DFT results

* Ga2InP2As in Cm, #8: PET-OMAD-S (machine-learned potential) Debye temperature from elastic wave velocities 319.1 K
* Mg3PCl3 in Pm: DFT-PBEsol bulk modulus B 17 GPa
* Ba3Be2As4 in C2/m: PET-MAD-S 1.6 (machine-learned potential) frequency of the lowest Γ-point optical mode (negative values denote imaginary frequencies) 65.29 cm-1
* ordered SrMg0.5Zn0.5 in P4/mmm, #123, +1.12% shear strain between [100] and [001]: DFT-r2SCAN average DOS within approximately ±0.2 eV of the Fermi level 0.754 states/eV per atom, mean Fermi speed 4.542 10⁵ m/s, E_strain 0.301 meV per atom, shearing stress (τ) 0.259 GPa
* LaYTl2Te2S2 in P2/m: PET-MAD-S 1.6 (machine-learned potential) Debye temperature from elastic wave velocities 184.7 K
* PtIrGe4 in P4/mmm, #123: DFT-PBEsol frequency of the lowest Γ-point optical mode (negative values denote imaginary frequencies) 93.40 cm-1
* ecandrewsite (TiZnO3): DFT-r2SCAN (remark: without LO-TO splitting) highest Γ-point phonon frequency 705 cm-1
* VW3C2N2 in R-3m, #166: MS-B86bl (remark: doubtful: it includes the strain energy of another functional's geometry) formation energy per atom 0.1 eV atom⁻¹
* MgGeN2 in I-42d, #122, at 3 GPa: PET-OMat-S (machine-learned potential) (remark: without LO-TO splitting) highest Γ-point phonon frequency 726 cm-1
* Ga2CaB2O7 in R32, #155: DD-RSH-CAM calculated direct band gap 8.512 eV
* N in C222_1, #20, at 3 GPa: HSE06+D3 unit-cell edge length b 5.621 angstrom, volumetric mass density 1.482 g/cm3, average distance from each atom to its closest neighbor 1.101 angstrom [measured: N2 (solid) at ambient pressure: density = 1026 kg/m³ (21 K)]
* Y2CS in R3m, #160: DFT (LDA) (remark: doubtful: it includes the strain energy of another functional's geometry) formation energy per atom -1.3 eV atom⁻¹
* Bi2O2Se in I4/mmm, #139, +3% biaxial strain in the (100) plane, other dimensions held: PET-OMat-S (machine-learned potential) (remark: without LO-TO splitting) highest Γ-point phonon frequency 388 cm-1
* CdSb2 in I4_122, #98: MACE-MPA-0 (machine-learned potential) frequency of the lowest Γ-point optical mode (negative values denote imaginary frequencies) 30.42 cm-1
* KFrI2 in R-3m, #166, +1.5% biaxial strain in the (0001) plane: DFT-r2SCAN static relative permittivity 5
* MgCN2 in R-3m, +0.75% biaxial strain in the (0001) plane: DFT-r2SCAN E_strain 0.483 meV per atom, average in-plane stress (tensile positive) 1.358 GPa